Simulation summary

Formula & Symmetry & Case & Theory & Remark & Computed band gap [eV] & lab value \\
\hline
C18H19F2FeN6O3S2 & Cc, no. 9 & - & r²SCAN+rVV10 & doubtful: the run may have ended in a false, metastable or unconverged electronic or spin state & 1.01 & - \\
chalcopyrite AgAlS2 & - & strained +4.5% in shear between [110] and [001] & vdW-DF2 & - & 1.65 & unstrained AgAlS2 (chalcopyrite, I-42d): band gap 3.13 eV \\
Na2BrI & R-3m, no. 166 & - & LDA & - & 3.18 & - \\
Ge3S4Te2 & P3m1, no. 156 & -0.5% equibiaxial strain in (0001) & HSE06+D3(BJ) & - & 0.00 & - \\
Mg2Au2AsSb & P3m1, no. 156 & - & HSE & - & 0.00 & - \\
C6H5ClN2O2 & Pc, no. 7 & - & revPBE0 & - & 3.00 & - \\
LaZrAgN & Cmcm & - & GGA-PBEsol & - & 0.00 & - \\
OsS2Cl12 & C2/m, no. 12 & - & HISS & - & 2.00 & - \\
SrSiCl6 & Fm-3m & on the lattice of BaSiCl6 & PBEsol+D3 & - & 2.38 & - \\
Au4Co3IrTe8 & R-3m, no. 166 & - & r²SCAN & - & 0.00 & - \\
ScMn2Ga5 & I4/mmm, no. 139 & ferromagnetic & r²SCAN & - & 0.00 & - \\
Zn3CdGa2N2O4 & P1 & +1.5% uniaxial strain along [100] & HSE & - & 2.13 & - \\